Computed values

| formula | symmetry | functional | remark | ΔH_mix relative to FrKBr2 (R-3m) and CsKBr2 (R-3m) [meV atom⁻¹] |
|---|---|---|---|---|
| FrCs2K3Br6 | C2/m | HSE06 | doubtful: it includes the strain energy of another functional's geometry | 0.324 |